Computed values

compound  case  functional  d$_{min}$(Hf–As), q = +1 [Å]  off-center displacement of Hf (charge state +1) [Å]  d$_{min}$(Hf–As), q = 0 [Å]  off-center displacement of Hf (charge state 0) [Å]
zinc-blende gallium arsenide  $\mathrm{Hf_{Ga}}$  r2SCAN meta-GGA  2.57  0.13  2.56  0.03